Within LAK, trigonal LaY<sub>2</sub>N<sub>3</sub> (P-3m1, trigonal) is found to have a calculated widest gap near the Fermi level of 0.709 eV and a calculated gap between filled and empty levels of 0.709 eV.
S substituting for I (site 2 of 3) in a sheet of Mg4I3Br5 (11.1% S) was studied in r2SCAN+rVV10, where its calculated widest gap near the Fermi level equals 3.819 eV and its calculated gap between filled and empty levels equals 1.081 eV.
A neutral oxygen monovacancy (V<sub>O</sub>) (3-fold site) in orthorhombic PbGeO<sub>4</sub> (Cmmm, orthorhombic) (24-atom simulation cell) was studied in PBE, where its calculated widest gap near the Fermi level equals 0.227 eV and its calculated gap between filled and empty levels equals 0.227 eV.
Within LAK, ZnAl2O4 spinel (Fd-3m) is found to have a calculated widest gap near the Fermi level of 4.998 eV and a calculated gap between filled and empty levels of 4.998 eV.
A neutral Se vacancy (site 3 of 3) in W2SSe3 (Pmn21) (24-atom cell) was studied in HSE06 (remark: doubtful: the step to a band edge, which was taken from another method's bands, may not hold here), where its calculated widest gap near the Fermi level equals 1.143 eV and its calculated gap between filled and empty levels equals 1.143 eV.
Within PBEsol, Sc substituting for Zr in Pb2ZrTiO6 (I4mm) (1 in 4) is found to have a calculated widest gap near the Fermi level of 2.169 eV and a calculated gap between filled and empty levels of 0.000 eV.
A neutral tellurium monovacancy (V<sub>Te</sub>) (next to 1 Bi and 2 Sb) in a sheet of BiSbTe<sub>3</sub> (20-atom simulation cell) was studied in HSE06, where its calculated widest gap near the Fermi level equals 0.560 eV and its calculated gap between filled and empty levels equals 0.406 eV.
Experimentally, Ag2O (Pn-3m) has a band gap of 1.2 eV (approximate value). Within r2SCAN+D3(BJ)-ATM, cuprite-type silver oxide is found to have a calculated widest gap near the Fermi level of 0.256 eV and a calculated gap between filled and empty levels of 0.256 eV.
Experimentally, Se (P3221) has a band gap of 1.85 eV (300 K). t-selenium was studied in HSE06, where its calculated widest gap near the Fermi level equals 1.123 eV and its calculated gap between filled and empty levels equals 1.123 eV.
Within HSE06, SnGeSSe (Pm) is found to have a calculated widest gap near the Fermi level of 1.140 eV and a calculated gap between filled and empty levels of 1.140 eV.
Within PBEsol, tetragonal InAl<sub>3</sub>P<sub>4</sub> (I-42m, tetragonal) is found to have a calculated widest gap near the Fermi level of 1.564 eV and a calculated gap between filled and empty levels of 1.564 eV.
P substituting for S in a sheet of InS (5.56% P) was studied in HSE06, where its calculated widest gap near the Fermi level equals 1.311 eV, its calculated gap between filled and empty levels equals 1.084 eV, its net spin moment of the cell equals 1 μB and its largest spin moment on one atom equals 0.287 μB.